DFT results

A (010) slab of orthorhombic Cu2BaSi (Pmmn, no. 59) (slab thickness = 13.1 Å) was studied in hybrid DFT (HSE06), where its calculated band-gap energy equals 0.00 eV. Within MS0, a (0001) slab of hexagonal Nb3Se4 (P63/m, no. 176) (slab thickness = 6.9 Å) is found to have a near-Fermi-level density of states (DOS, window half-width ≈ 0.2 eV) of 0.599 states/eV per atom. Within vdW-DF-cx, a 2D sheet of rhombohedral chromium(III) chloride (R-3, no. 148) (1L nanosheet) is found to have a net spin moment of 0.75 μ_B/atom. Within DFT (r2SCAN), Sr2SiGeF2 (Cm) (remark: doubtful) is found to have a conduction-band effective mass of 0.30 mₑ.